Simulation summary

formula & case & functional & remark & adsorption energy of the intact molecule, negative when bound [eV] \\
\hline
OH-covered m-HfO$_2$(-111) (terminal hydroxyls: 2.3 nm⁻², bridging hydroxyls: 2.3 nm⁻²) & MoCl5 adsorbed on a full inhibitor layer of (dimethylamino)trimethylsilane (bound by SiMe3(NMe2) + H* → SiC3H9* + C2H7N; 3.1 per nm²), less one molecule per cell,, 1.31 nm² supercell & optB88-vdW//r²SCAN+rVV10 & not checked against measurements; the reference layer relaxed to a lower form & -1.21 \\